First-principles data

r2SCAN+rVV10 gives Rb2Sc2NpS6 [C2/m] an abs(m_spin) on Np (SOC) of 2.76 μ_B. DFT (r2SCAN) gives DyFeB4 [Pbam] an orbital-resolved DOS at EF for Dy 5d (eV⁻¹ per Dy atom) of 0.15, an orbital-resolved DOS at EF for Fe 3d (eV⁻¹ per Fe atom) of 0.60 and an orbital-resolved DOS at EF for B 2p (eV⁻¹ per B atom) of 0.097. DFT (r2SCAN) predicts that PuRu3B2 [P6/mmm] has an imaginary part of the interband dielectric function at 0.5 eV of 75, an imaginary part of the interband dielectric function at 0.75 eV of 35, an imaginary part of the interband dielectric function at 1 eV of 40, an imaginary part of the interband dielectric function at 1.25 eV of 39, an imaginary part of the interband dielectric function at 1.5 eV of 28 and an imaginary part of the interband dielectric function at 2 eV of 19. DFT (r2SCAN) gives La5Rh2Ga5 [C2/m] a Ga 4s electron count per atom (filled states) of 1.2, an occupied Ga 4s band center relative to the Fermi level of -6.11 eV, a Ga 4p electron count per atom (filled states) of 2.0 and an occupied Ga 4p band center relative to the Fermi level of -1.78 eV. DFT (r2SCAN) predicts that Mg8GaSn2 [C2/m] has a N(EF) with SOC of 0.35 per eV per atom. r2SCAN+rVV10 gives TlInGe2Cl8 [P-1] a Tl 6s electron count per atom (filled states) of 1.9, an occupied Tl 6s band centre relative to the VBM of -3.08 eV, a Tl 6p electron count per atom (filled states) of 0.8, an In 5s electron count per atom (filled states) of 0.9, an occupied In 5s band centre relative to the VBM of -6.53 eV and an In 5p electron count per atom (filled states) of 1.4. DFT (r2SCAN) predicts that LaAg2Al10 [Fmmm] has an unscreened free-electron (Drude) plasma energy of 6.19 eV, a smallest eigenvalue of the unscreened plasma frequency tensor of 4.74 eV, a lowest plasmon excitation energy of 14.07 eV, a Q_LSP (−ε′/ε″) at 633 nm of 0.98, a solar absorptance of an opaque sample of 21 % and a visible light transmittance of a 10 nm film of 14 %. DFT (r2SCAN) gives SrPd3Ga9 [C2/m] a cell volume per atom of 17.1 A^3/atom.